First-principles data

Compound  Functional  Remark  Thermochemical onset at 0 K [eV]
electron-impact fragmentation of WH2Cl2 gas into the cation WH2Cl⁺ and the atomic anion Cl⁻  CCSD(T)//ωB97X-D3(BJ)  not checked against measurements  9.31